DFT results

When tetragonal ZnCs₂Cl₂Br₂ (space group I4/mmm) is calculated with r2SCAN+D3(BJ), the electron effective mass is 0.51 m₀.

We ran GGA-PBEsol on rhombohedral SnAl₂CaO₆ (space group R3) and found that its electron effective mass is 0.38 m₀.

When MgBeSn2As4 (space group I-4) is calculated with SOGGA11, the electron effective mass is 0.07 m₀.

When tetragonal SrAl₂S₄ (strontium thioaluminate) (space group I422) is calculated with DFT-LDA (remark: doubtful), the electron effective mass is 0.44 m₀.

When monoclinic SnBr₂I₂ (space group C2/c) is calculated with MGGAC (remark: doubtful), the electron effective mass is 2.90 m₀.

We ran GGA-PBEsol on rhombohedral SbAsP₆ (space group R3) (remark: doubtful) and found that its electron effective mass is 0.25 m₀.

We ran GGA-PBEsol on trigonal HgCd₇S₈ (space group P3m1) and found that its electron effective mass is 0.10 m₀.

When AgBO2 (space group C2/m) is calculated with MVS, the electron effective mass is 0.72 m₀.

We ran HISS on monoclinic Ga₂InBAs₄ (space group Pm) and found that its electron effective mass is 0.11 m₀.

When In4AlP5 (space group Imm2) is calculated with r2SCAN-L, the electron effective mass is 0.10 m₀.

When rhombohedral Pb₄SnSe₂Te₃ (space group R3m) is calculated with TASK (remark: doubtful), the electron effective mass is 0.21 m₀.

We ran HSE on BaGeF4 (space group P4/mmm) and found that its electron effective mass is 0.56 m₀.